* 3C-SiC NV⁻ colour centre with Ge+Ge+Ge in side positions and strain components of (−2, −2, 0)%: our DFT code (PBE) E_ZPL 1.392 eV, total Huang–Rhys factor S 1.59, Stark dipole moment along z 1.73 D
* charge-neutral OV centre in cubic (3C) SiC subjected to (+2, +2, 0)% strain: VASP (PBE, k-mesh) E_ZPL 0.9073 eV, total Huang–Rhys factor S 0.923, Stark dipole moment along z -1.21 D
* hBN with C on B(1,-1) B(1,1) N(0,0) N(1,0): our DFT code (PBE) E_ZPL 1.955 eV, total Huang–Rhys factor S 2.60, dipole moment difference between excited and ground states 15.4 D, triplet excitation energy 1.54 eV